DFT results

monoclinic CoCu$_{7}$ (space group P2$_{1}$/m, #11), (010) slab, d$_{slab}$ = 6.2 Å / PBEsol / calculated band gap 0.00 eV
trigonal In$_{2}$Al$_{2}$P$_{3}$As (space group P3m1, #156), (11$\bar{2}$0) slab, d$_{slab}$ = 10.1 Å / HSE06 / calculated band gap 2.23 eV
orthorhombic Nb$_{5}$Al (space group Cmmm, #65) / HSE06 / calculated band gap 0.00 eV
MnAlB (space group C2/m), (010) surface, 4.4 Å film / r2SCAN+rVV10 / calculated band gap 0.00 eV
orthorhombic Ca$_{2}$HfO$_{4}$ (space group Pbam, #55) / PBEsol / calculated band gap 3.77 eV
tetragonal Ga$_{2}$PBi (space group I$\bar{4}$2d, #122), (110) slab, d$_{slab}$ = 10.4 Å / HSE06 / calculated band gap 1.08 eV
Y3AlInN5 (space group Imm2) / HSE06 / calculated band gap 1.99 eV
La4N2O (space group R-3m), (11-20) surface, 5.4 Å film / r²SCAN / calculated band gap 0.00 eV
Ga2TeS (space group P-3m1), sheet, 2 layers / TM / calculated band gap 0.98 eV
Sr6RhSb2 (space group P-62m) / HSE06 / calculated band gap 0.00 eV
hexagonal Zr$_{6}$Ga$_{2}$Al (space group P$\bar{6}$2m, #189), (10$\bar{1}$0) slab, d$_{slab}$ = 6.5 Å / HSEsol / calculated band gap 0.00 eV
rhombohedral MgHgS$_{2}$ (space group R$\bar{3}$m, #166), (11$\bar{2}$0) slab, d$_{slab}$ = 7.9 Å / HSE06 / calculated band gap 3.17 eV